Computed values

Crystal, Space group, Case, Theory, Result
Au3Sn3Si, Cm, -, WC, DOS near E_F (about ±0.2 eV) 0.358 states/eV per atom
NiPd, Pm-3m, at 1.5 GPa, PBEsol, DOS near E_F (about ±0.2 eV) 1.497 states/eV per atom; average electron speed at the Fermi level 2.910 10⁵ m/s; highest spin moment of any atom 0.715 Bohr magnetons
Ag6AlBi, Pmm2, +0.75% uniaxial strain along [010], PBE, DOS near E_F (about ±0.2 eV) 0.290 states/eV per atom
BaSrTiRuO6, P4mm, -2.25% biaxial strain in the (110) plane, vdW-DF2, DOS near E_F (about ±0.2 eV) 0.384 states/eV per atom
TaMoTe4, P-6m2, -, LDA, DOS near E_F (about ±0.2 eV) 0.565 states/eV per atom
TiNbO4, P-4m2, at 3 GPa, optB88-vdW, DOS near E_F (about ±0.2 eV) 0.715 states/eV per atom; spin polarization around the Fermi energy 84.13 %; highest spin moment of any atom 0.479 Bohr magnetons
Ta2CS, R-3m, -3.6% biaxial strain in the (10-10) plane, PBE, DOS near E_F (about ±0.2 eV) 0.333 states/eV per atom; average electron speed at the Fermi level 5.924 10⁵ m/s; total energy per atom referenced to zero strain 48.02 meV atom⁻¹; mean in-plane normal stress in the tension-positive convention -15.91 GPa
Mo2GaC MAX phase, P63/mmc, -2.4% uniaxial strain along [1-100], r2SCAN, DOS near E_F (about ±0.2 eV) 0.510 states/eV per atom